Simulation summary

a free-standing (001) film of 6 cation layers cut from polar orthorhombic (Pca21) ZrO2, polar axis c, 1×2 cell, with 3 × (OH⁻ added on the positive face and H⁺ added on the negative face) per 53 Å² cell | PBEsol on r²SCAN+rVV10 geometries (remark: not checked against measurements; sensitive to the arrangement of H) | vacuum level on the side the polarization points toward minus that on the opposite side: 0.49 eV
a free-standing (100) film of 6 cation layers cut from antipolar orthorhombic (Pbca) HfO2, indexed on a 10.0 × 5.2 × 5.0 Å cell, at +1.5% biaxial strain, bare | HSE06 on r²SCAN+rVV10 geometries (remark: not checked against measurements; it may have no barrier to the lower form; only metastable; the k-mesh can miss a band edge) | ionisation potential averaged over the two faces: 8.16 eV | χ (mean of both faces): 2.88 eV | calculated band gap (counting any surface states): 5.28 eV
α-cristobalite SiO2(101) (4.9 single silanols/nm²), ordered monolayer of the silanetriol C7H10O3Si (O-H* + R-Si(OH)3 → O-Si(OH)2R* + H2O, R = benzyl), 2.45 molecules per nm², 1 per cell | r²SCAN+rVV10 on rev-vdW-DF2 geometries (remark: not checked against measurements; the silanes aren't cross-linked) | energy of reaction per attached molecule starting from the unfunctionalised substrate and the gas (negative if downhill): -1.13 eV
a-As2Se3, reaction As-Se + H2O → As-OH + H-Se of one molecule with one As-Se bond, at one 2.4 Å bond picked for a low transition state and for a low product, with the attacked As bonded to 3 Se, and the leaving Se to 2 As at an angle of 86° to the bond | PBE0-D3(BJ) on r²SCAN+rVV10 geometries (remark: not checked against measurements; a learned potential made the glass) | energy of the unreacted molecule adjacent to the bond vs. the isolated molecule and guest-free glass: 0.69 eV
bare (0001) surface of α-Al2O3, surface Al atom (bonded to 3 O, and to N of the adsorbate; 0.3 Å above the adsorbate-free surface's top heavy atom) beside intact adsorbed HNMe2, coverage 0.73 per nm² | r²SCAN ΔSCF on r²SCAN+rVV10 geometries | Al 2p3/2 binding energy shift relative to the substrate peak: -0.51 eV | initial-state component of the Al 2p3/2 binding energy shift with respect to the substrate line: -0.86 eV | final-state contribution to the Al 2p3/2 core-level shift relative to the substrate peak: 0.35 eV
clean Ru(0001) surface, reaction AlMe3 → C3H8Al* + H* (by C-H scission; AlMe3 = trimethylaluminium) at a full inhibitor layer of butanethiol (bound by BuSH → C4H9S* + ½ H2; 5.7 per nm²), less one molecule per cell,, 1.57 nm² cell, gas at 10 Pa | transition-state theory on r²SCAN+rVV10 (remark: not checked against measurements; from a constrained structure, not a true saddle; other bonds change too; the top may be a constrained point on the way into the layer; with estimated vibrations) | lg(k_rev/s⁻¹), T = 250 °C: -1.3
gaseous ZnFBr⁺, doublet, cation of: bromofluorozinc | ωB97X-D3(BJ) | Hirshfeld atomic charge of Zn: 0.81 e | Hirshfeld atomic charge of F: -0.29 e | Hirshfeld atomic charge of Br: 0.48 e | Hirshfeld spin density on Zn: 0.03 | Hirshfeld spin density on F: 0.00 | Hirshfeld spin density on Br: 0.97
diamond cubic silicon in Fd-3m, N-F pair (N_Si–F_i), charge 0, atom: N with 3 Si at 1.82 to 1.84 Å and 1 F at 2.34 Å, part of the defect | PBEsol ΔSCF on r²SCAN geometries (remark: such values missed their lab check; one k-point can split like atoms by about 0.3 eV) | N 1s core-level shift with respect to N_Si in the -1 charge state: 0.28 eV